Calculated properties

| Crystal | Symmetry | Case | Method | Mean radial displacement of the defect's first coordination shell (positive outward) [Å] | Largest displacement of a host atom [Å] |
|---|---|---|---|---|---|
| LiMnAs | P4/nmm | neutral As vacancy, 24-atom cell | PBEsol | -0.104 | 0.186 |
| La8P3Se5 | R-3m, no. 166 | Se_P×, 32 atoms/cell | r2SCAN | 0.076 | 0.081 |
| Al2Mg6Sr | P4/mmm, no. 123 | V_Mg× (site 1 of 3), 72 atoms/cell | r2SCAN | -0.012 | 0.094 |
| Mo2TaTi2 | R-3m, no. 166 | V_Ti×, 35 atoms/cell | r2SCAN | -0.020 | 0.131 |
| Ca2Mn2O2SSe | P1, no. 1 | V_Se×, 32 atoms/cell | HSE06 | -0.409 | 0.442 |
| CdS4Se2Zn5 | Pm, no. 6 | V_Zn× (site 3 of 5), 24 atoms/cell | r2SCAN | -0.010 | 0.079 |
| Bi3Mg4 | I-43d, no. 220 | V_Bi×, 28 atoms/cell | r2SCAN | 0.241 | 0.311 |
| AgAs5Ba8 | I-4, no. 82 | V_Ba× (site 2 of 2), 28 atoms/cell | r2SCAN | -0.017 | 3.333 |
| Co2Fe4Ni5Pt5 | Amm2, no. 38 | Co_Pt× (next to 4 Fe, 4 Ni and 4 Pt), 32 atoms/cell | r2SCAN | -0.047 | 0.059 |
| CdSe3Te4Zn6 | R3m, no. 160 | V_Te× (site 4 of 4), 42 atoms/cell | HSE06 | -0.158 | 0.876 |
| Ga5IrZr | P4/mmm, no. 123 | Ir_Ga× (12-fold site), 28 atoms/cell | r2SCAN | -0.062 | 0.179 |
| GaPd14V | P4/mmm, no. 123 | Vac_Pd× (site 2 of 5), 32 atoms/cell | r2SCAN | -0.039 | 0.058 |
| PdPtRuTa | Pmmm, no. 47 | V_Ta×, 32 atoms/cell | r2SCAN | -0.011 | 0.045 |
| AgAl2Cu3 | P3m1, no. 156 | V_Ag×, 54 atoms/cell | r2SCAN | -0.042 | 0.062 |
| Mg5Sr | P4/mmm, no. 123 | V_Mg× (site 2 of 3), 54 atoms/cell | r2SCAN | -0.217 | 0.241 |
| NiCo2S4 | Fd-3m | neutral S-on-Ni antisite, 28-atom cell | r2SCAN | 0.184 | 0.212 |